Simulation summary

1. AlTeI (P63mc, hexagonal): r2SCAN+rVV10 volume 35.1 Å³ per atom
2. ZnICl (P42/nmc, tetragonal): rev-vdW-DF2 volume 30.9 Å³ per atom